crystal  space group  system  measured  theory  remark  result
CdAl₄Sb₄Se  No. 8  -  -  DFT (r2SCAN)  -  mh* (harmonic average over directions) 0.249 m_e; median photon energy hν for optical transitions 4.094 eV
wolframite-type scandium tantalate  -  gallium substituting for tantalum, 1 of 4 replaced  -  DD-r²SCANH  -  computed largest Eg near the Fermi energy 3.063 eV; computed energy gap between occupied and unoccupied states 2.932 eV; total spin magnetic moment of the cell 2 μ_B; maximum local spin moment 0.841 μ_B
Ag2Zn2TeO6  C2/m  (010) surface, 9.2 Å film  -  DFT (r2SCAN)  -  computed VBM–CBM gap 1.31 eV
TiPt₃  No. 139  (100) facet, 5.8 Å thick  -  DFT (r2SCAN)  -  nearest-neighbor distance averaged over all atoms 2.699 angstrom; film thickness measured between the outermost atomic centers 3.854 angstrom; closest atom–atom distance 2.664 angstrom
Co₂Ni₃  No. 139  (110) facet, 5.2 Å thick  -  DFT (r2SCAN)  -  work function Φ 4.73 eV
IrCo₂NiGa₄  No. 166  (101̄0) facet, 4.7 Å thick  -  hybrid DFT (HSE06)  -  near-Fermi-level density of states (DOS, window half-width ≈ 0.2 eV) 0.228 states/eV per atom; spin polarization around the Fermi energy 12.85 %; maximum local spin moment 1.954 μ_B
CaMg₂Rh  No. 62  manganese substituting for magnesium, 1 of 16 replaced  -  DFT (r2SCAN)  -  near-Fermi-level density of states (DOS, window half-width ≈ 0.4 eV) 0.464 states/eV per atom; spin polarization around the Fermi energy -2.95 %; total spin magnetic moment of the cell 4.263 μ_B; maximum local spin moment 4.207 μ_B
La₃YLu₄O₁₂  No. 6  -  -  hybrid DFT (HSE06)  -  computed VBM–CBM gap 6.41 eV
Ba₂LiAgHfS₅  No. 2  -  -  DFT (PBEsol)  -  volume per atom 23.0 Å³/atom
corundum-type In2O3  R-3c  Rh substituting for In, 1 in 12  undoped In2O3 (corundum (α), R-3c): optical gap = 3.7 eV  M05-2X  doubtful  computed largest Eg near the Fermi energy 5.828 eV
In8Te2Se3S3  Cm  -  -  r²SCAN+D3(BJ)-ATM  -  volume per atom 30.3 Å³/atom
Mg2RuFeO6  R3  neutral Mg vacancy (site 1 of 2), 40-atom cell  -  DFT (r2SCAN)  doubtful  average outward movement of the atoms coordinating the defect site 0.102 angstrom; largest displacement magnitude among host-lattice atoms 0.119 angstrom
BeP2  P21/c  (001) surface, 3.4 Å film  -  hybrid DFT (HSE06)  -  nearest-neighbor distance averaged over all atoms 2.053 angstrom; film thickness measured between the outermost atomic centers 2.957 angstrom; closest atom–atom distance 2.037 angstrom
PtAlO4  I41md  neutral Pt vacancy, 24-atom cell, from the pure elements  -  r²SCAN+SOC  doubtful: it includes the strain energy of another functional's geometry  energy of formation 9.00 eV
Zr2InS4  P2/m  neutral S vacancy (site 1 of 2), 28-atom cell, from the pure elements  -  DFT (PBEsol)  -  energy of formation 3.41 eV
YIn₂SnSe₄  No. 10  bismuth substituting for tin, 1 of 4 replaced  -  r²SCAN+SOC  doubtful: it includes the strain energy of another functional's geometry  substitution energy E_sub 0.07 eV
SiSn  No. 25  neutral silicon vacancy (site 6 of 6), periodic cell with 24 atoms  -  hybrid DFT (HSE06)  -  computed energy gap between occupied and unoccupied states 0.000 eV
IrCoNiAl₃  No. 38  neutral cobalt vacancy, pure-element reservoirs, 24-atom supercell  -  BEEF-vdW  doubtful: it includes the strain energy of another functional's geometry  energy of formation 0.79 eV
LaAuZn₂  No. 63  (001) facet, 6.8 Å thick  -  BEEF-vdW  -  computed VBM–CBM gap 0.00 eV
Ga₈AlInAs₂P₈  No. 5  -  -  MACE-MPA-0 (machine-learned potential)  -  modulus of rigidity (Hill average) 41.16 GPa; aggregate Young's modulus Y (VRH) 105.2 GPa; maximum zone-centre vibrational frequency of the computational cell 422.3 1/cm; mixing energy relative to Ga₄AlAsP₄ and Ga₄InAsP₄ in the Imm2 structure 0.375 meV atom⁻¹; Poisson's ratio (Hill) 0.278; calculated Vickers hardness (empirical relation) 6.215 GPa
NaCdAs  No. 62  (001) facet, 12.0 Å thick  -  DFT (r2SCAN)  -  surface energy γ 0.51 J/m2
Bi₃AsS₃  No. 11  neutral bismuth-on-sulfur antisite defect (site 2 of 3), periodic cell with 28 atoms  -  DFT (LDA)  -  computed energy gap between occupied and unoccupied states 0.000 eV
chalcopyrite zinc germanium arsenide  No. 122  sodium substituting for zinc, 1 of 8 replaced  undoped ZnGeAs2 (I-42d): band gap = 1.15 eV  mTASK  -  computed largest Eg near the Fermi energy 1.021 eV; computed energy gap between occupied and unoccupied states 0.000 eV
Ni₇PtSi₄  No. 121  -  -  DFT (PBEsol)  -  heat of formation -0.47 eV atom⁻¹